Computed values

Compound	Symmetry	Case	Functional	Remark	Result
bare W(110) slab	-	C atom (bonded to H, 2 C and Ru, and to W of the surface) of intact adsorbed Ru(EtCp)2, surface coverage 0.88 nm⁻²	RPBE ΔSCF on r2SCAN+rVV10 geometries	not checked against measurements; partly dissociated, with a bond stretched by over 18%	ΔE_B(C 1s) after adding the work function Φ of the adsorbate-free surface, relative to C bound to H, 2 C and Ru in gaseous (EtCp)2Ru (1.43, 1.43 and 2.18 Å from its non-H neighbors) -0.74 eV
HCO adsorbed on Al-terminated Ni2Al3(10-11)	-	-	rev-vdW-DF2	this method missed its lab check	formation energy (gas-phase references: CH4, H2O, H2) -0.09 eV
ζ-Nb2O5	-	Ir substitutional on Nb	DD-RSH-CAM	spin-orbit coupling matters here, and is left out; less sure for a partly filled d or f shell	E(+1/0) - E_VBM 2.04 eV; E_CBM - E(+1/0) 2.78 eV
α-cristobalite SiO2(101) with 4.9 single silanols per nm²	-	Cl atom (in Cl3HW; bonded to W; Cl-W 2.32 Å; one of 2 alike) of the adsorbed product of the step O-WCl4* + AlHMe2 → O-WHCl3* + AlMe2Cl (earlier: WCl5 binds at O-H and loses Cl as HCl), coverage 0.61 per nm²	r2SCAN ΔSCF on r2SCAN+rVV10 geometries	its lab check passed, but had no case like this; the product may have lower forms	Cl 2p3/2 core-level binding energy (CLBE, from the surface's pre-adsorption vacuum level, aligned to one measured peak) 204.14 eV
amorphous In-Zn oxide (In:Zn = 1:3)	-	O atom (of those within 4 Å) whose 1s level changes most at an O vacancy (charge 0)	LAK with a full core hole on r2SCAN geometries	such values missed their lab check; a learned potential made the glass; most sites may ionize in a larger cell; some sites aren't minima in HSE06; some sites include a lasting rearrangement of the glass	O K-edge XAS centroid (528–548 eV, 1 eV broadening, calibrated to the measured ZnO peak), averaged over the 3 sites bonded to 2 In and 2 Zn 538.61 eV; O K-edge XAS centroid (528–548 eV, 1 eV broadening, calibrated to the measured ZnO peak), averaged over the 4 sites bonded to 3 In and 1 Zn 538.18 eV; O K-edge XAS centroid (528–548 eV, 1 eV broadening, calibrated to the measured ZnO peak), averaged over the 11 sites bonded to 1 In and 3 Zn 538.44 eV; centre of gravity of the oxygen K-edge absorption spectrum over 528–548 eV, with 1 eV broadening and calibration to the measured peak of ZnO, averaged across the 7 sites with 4 Zn as bonded neighbours 538.49 eV; ΔE_onset at the O K absorption edge (same atom, with defect minus without), mean over 27 sites -0.24 eV; lowest value over 27 sites of the oxygen K-edge X-ray absorption onset shift, referenced to the same atom without the defect -0.94 eV
cubic Mo	#229	pair of substitutional Al and Cl atoms on the Mo sublattice, supercell of 108 sites, pair distance 4.15 Å, ideal sites 4.46 Å apart, 2 shared host neighbours	DFT-r2SCAN	-	minimum Cl-Mo distance 2.49 Å; offset Δr(Cl) from the lattice site 0.44 Å
scandium-doped Hf0.5Zr0.5O2 in the polar Pca2_1 phase, Sc on 12.5% of cation sites with compensating V_O on 3.12% of O sites	-	ε = +2% (biaxial), (111) film, Hf14Zr14Sc4O62 SQS supercell, uniform P reversal along the tetragonal-mediated path	HSE06 on r2SCAN+rVV10 geometries	not checked against measurements; the polar phase is strongly distorted	energy barrier for polarization reversal 14.5 meV per formula unit
Rh(MeCp)(chd) adsorbed on Rh(111) precovered with 10.2 H per nm²	-	1.57 nm² cell, chd: 1,3-cyclohexadiene	RPBE//rev-vdW-DF2	the same calculation in rev-vdW-DF2 missed its lab check on clean surfaces	adsorption energy E_ads (negative = bound) 0.53 eV; change in adsorbate binding energy from the clean surface (positive = weakened, negative = strengthened) 0.02 eV
SiH3Cl(ads) → SiH3(ads) + Cl(ads) on NbSi2(10-12) (Si termination, Si precoverage 13.7 nm⁻²)	-	slab area 1.53 × 10⁻¹⁴ cm² per cell	harmonic transition-state theory on r2SCAN+rVV10//rev-vdW-DF2	the same calculation in rev-vdW-DF2 missed its lab check on clean surfaces' barriers; the layer has a lower arrangement that the search missed	log10 k_fwd (s⁻¹) at 200 °C 5.0; log10 k_fwd (s⁻¹) at 300 °C 6.2; log10 k_fwd (s⁻¹) at 400 °C 7.1; log10 of the reaction probability per gas-surface collision at 300 °C -5.6
hafnon (HfO4Si)	-	defect pair of a B substitutional on Si and an O vacancy, charge 0, spin 1/2, about Cs symmetry, nucleus: Si with 4 O at 1.62 to 1.64 Å, 2.95 Å from the atom with the most spin	PBEsol on HSE06 geometries	the isotropic part lacks core polarization	isotropic HFCC of ²⁹Si -37.6 MHz; axial spin-dipolar term b of the ²⁹Si A-tensor (A∥ = a_iso + 2b) -0.71 MHz
the reaction CH3OH* → CH2OH* + H* on Ru(0001) precovered with 1.3 dmbd per nm²	-	1.59 nm² cell, dmbd: 2,3-dimethylbutadiene	optB88-vdW//rev-vdW-DF2	the same calculation in rev-vdW-DF2 missed its lab check on clean surfaces' barriers; the clean surface's cell may differ in width	difference in gas-referenced transition-state energy between the covered and clean surfaces (covered − clean) 0.13 eV
Se vacancy with added H near the interface of amorphous Al2O3 on monolayer WSe2	-	defect depth 1.6 Å from interface 1, host monolayer WSe2	r2SCAN+rVV10	one site in one model; includes a wider rearrangement of the stack; not checked against measurements	energy required to remove the H atom to a free neutral atom at fixed defect charge -1 2.74 eV; energy required to remove the H atom to a free neutral atom at fixed defect charge -2 2.60 eV; passivation energy relative to a free H atom (positive for binding), E_F at the conduction-band edge of monolayer WSe2 2.74 eV
aqueous conversion of [TaO(H2SiO4)(OH)3(H2O)]²⁻ (octahedral, singlet, ligand bound by 1 O, protonated at O ×2) to [TaO(H3SiO4)(OH)4]²⁻ (octahedral, singlet, ligand bound by 1 O, protonated at O ×3)	-	balanced by liquid water; ligand, in any protonation state: silicate	ωB97M-V/SMD//B3LYP-D4 with 12 explicit outer waters and a learned potential's vibrations	not checked against measurements; unsure by about 10 kJ/mol	Gibbs energy change under standard-state conditions at 25 °C 10.0 kJ mol⁻¹
single Cd atom on S-deficient freestanding monolayer 1T-PtS2, one S atom removed from the top surface	-	adsorption from the upper side, relaxed	r2SCAN+rVV10	this method missed its lab check	signed height from the midplane of the layer, positive above 1.70 Å
the gas-phase protolysis ReF6 + (CH3)3CNH2 → Re((CH3)3CNH)F5 + HF	-	-	transition-state theory with Eckart tunneling on ωB97M-V//ωB97X-D3(BJ)	this method missed its lab check on rates; strong spin-orbit coupling is left out	log10 of the bimolecular rate constant in cm³/(molecule·s) at 100 °C (high-pressure limit) -22.5; log10 of the bimolecular rate constant in cm³/(molecule·s) at 200 °C (high-pressure limit) -21.1; log10 of the bimolecular rate constant in cm³/(molecule·s) at 300 °C (high-pressure limit) -20.1; log10 of the bimolecular rate constant in cm³/(molecule·s) at 400 °C (high-pressure limit) -19.4
face-centered cubic Pt	-	Pt-vacancy-assisted migration of Pt-site Ge, path: the lowest for long-range travel	RPBE	the same calculation in PBEsol missed its lab check	migration volume ΔV_m = ∂E_m/∂P 2.7 Å³; minimum ∂E_m/∂ε_biax over orientations, (111) plane, tensile strain positive -64 meV/%; highest slope of migration energy vs. tensile biaxial strain in the (111) plane among hop orientations 19 meV/%; smallest signed change in migration barrier per unit tensile strain over all orientations, uniaxial stress along [100] -48 meV/%; upper limit over orientations of the slope of hopping barrier versus tensile strain, uniaxial loading along [100] 14 meV/%